Simulation summary

According to r²SCAN, a (010)-oriented surface of monoclinic Sc6SeS5 (C2/m, no. 12) (outermost layer Sc2SeS, subsurface Sc2S2 and, on the other side, outermost layer Sc2S2, subsurface Sc2S2) has a surface energy γ̄ (mean of top and bottom surfaces) of 1.00 J/m^2 and a mean surface stress (f_xx + f_yy)/2 (tension positive) of 1.3 N/m.
At the r2SCAN+rVV10 level, the (101) surface of Ba3Hf2S7 (I4/mmm) (ending in half a plane of S over HfS, S and Ba) shows a Δz of surface S (positive away from the slab center) of -0.16 Å.
According to r2SCAN with HSE06 band edges, a Zn antisite on the Mg site (ZnMg) in tetragonal Mg2CdZnS4 (I-42m, no. 121) (in the growth that favours it most) has a formation energy at the VBM for charge state +2 of 0.02 eV and a formation energy at the VBM for charge state 0 of 0.02 eV.
According to r²SCAN, a random solid solution of Mn0.25In0.75Pd3 (I4/mmm, no. 139) has an energy of mixing of 6.6 meV/atom, an alloy interaction parameter of 0.142 eV per shared site, a ρ_calc of 11.07 g/cm³ and a departure of the cell volume from Vegard's law (positive if larger) of 0.1 %.